* Bi<sub>3</sub>SbTe<sub>6</sub> (Cm, monoclinic), free-standing 2D crystal, layer count 1: HSE06@PBE EA 4.1 eV
* Hg2Zn3S2Te3 (Cm), Cu substituting for Zn (site 1 of 3), 1 in 9: HSE06+D3(BJ) (remark: doubtful) total magnetic moment per cell 0.000 Bohr magnetons, largest on-site spin moment 0.000 Bohr magnetons
* lead magnoniobate (P-3m1, trigonal): r²SCAN+rVV10 mean atomic volume 13 Å^3/atom
* barium tin tetrafluoride (P4/nmm, tetragonal), free-standing 2D crystal, number of layers: 2: revPBE+D3(BJ) valence band maximum below the vacuum level 5.5 eV